Calculations on an In atom (neighbours O at 2.11, 2.12, 2.15, 2.22, 2.24 and 2.42 Å; nearest metal Zn at 2.93 Å; 4.68 Å from the defect) at an O vacancy (charge +1; the missing O was bonded to 1 Ga and 3 Zn; nearest metals Ga at 1.9 Å, Zn at 2.1 Å, Zn at 2.8 Å, Zn at 3.1 Å and Ga at 3.3 Å) in a-InGaZnO4 (cooling rate 3 K/ps) with LAK on r2SCAN geometries (remark: not checked against measurements; a learned potential made the glass; it may ionize in a larger cell; the isotropic part lacks core polarization; this form is never the stable one in HSE06) yield an isotropic ¹¹⁵In hyperfine coupling of 44.9 MHz, a principal ¹¹⁵In hyperfine value (smallest in size) of 43.8 MHz, a principal ¹¹⁵In hyperfine value (middle in size) of 44.1 MHz and a principal ¹¹⁵In hyperfine value (largest in size) of 46.7 MHz.